| Formula | Case | Functional | Remark | Rice-Wang change in the work of separation per solute atom (negative if embrittling) (solute left where the cleavage finds it) [eV] | Change in the work of separation per area (solute left where the cleavage finds it) [J/m²] |
|---|---|---|---|---|---|
| silicon at the Σ5 (310)[001] symmetric tilt grain boundary in bcc molybdenum | one solute atom per 0.78 nm² | r²SCAN | only its sign was checked against measurements | -1.02 | -0.21 |